[DFT-HSE06] FeCu3C6N6 in P-31m, -0.5% biaxial strain parallel to (11-20): largest on-site spin moment = 0.947 Bohr magnetons
[DFT-PBEsol] LiAgCu4Ga2S8 in Amm2, at 15 GPa: atomic volume = 16.0 Å³/atom
[vdW-DF3-opt1] Hf5Mn3 in P4/mmm: average DOS within approximately ±0.2 eV of the Fermi level = 1.294 states/eV per atom
[rSCAN] Pt3C in P6_322: formation energy from the elements = 0.37 eV atom⁻¹
[DFT-r2SCAN] Sc2InSe in R-3m: cell parameter a = 3.693 angstrom, c = 22.84 angstrom, density ρ = 5.239 g/cm3, average distance from each atom to its closest neighbor = 2.780 angstrom, shortest In nearest-neighbour distance = 3.032 angstrom, longest In bond length in the first coordination shell = 3.032 angstrom
[PET-OMat-S (machine-learned potential)] Pr2Fe2O3Se2 in I4/mmm, -1.5% biaxial strain parallel to (001): atomic volume = 17.6 Å³/atom
[DFT-PBEsol] Mn5CoSi6 in Immm (remark: not the ground state): atomic volume = 13.1 Å³/atom
[DFT-PBEsol] ordered Cd0.2Mg0.8Se0.6Te0.4 in Cm: Debye characteristic temperature from elastic data = 201.4 K, direction-averaged hole mass mh (harmonic mean) = 0.562 m_0